First-principles data

DFT (r2SCAN) run on Zr4SiC2 (Cmcm) finished: minimum over directions of the r2SCAN phonon-limited resistivity ρ at 300 K = 34.31 μΩ-cm, resistivity ratio of the least conductive to the most conductive direction at the r2SCAN level = 1.88, phonon-limited resistivity at 77 K from the Ziman formula (r2SCAN) = 4.71 μΩ-cm, r2SCAN relative temperature coefficient of the electron-phonon resistivity, d(ln ρ)/dT, at 300 K = 0.419 % per K, Drude relaxation time at 300 K (r2SCAN) = 10.4 fs, ħω_p (r²SCAN) = 3.17 eV
DFT (r2SCAN) run on Ba2CaCu2HgO6 (Hg1212) (P4/mmm), (102) slab finished: specific surface energy = 0.83 J m-2
hybrid DFT (HSE06) run on AgHg2GaS4 (Pmn21) finished: formation energy per atom = -0.44 eV per atom
DFT (r2SCAN) run on ZrPd3In2 (P-3m1) finished: formation energy per atom = -0.68 eV per atom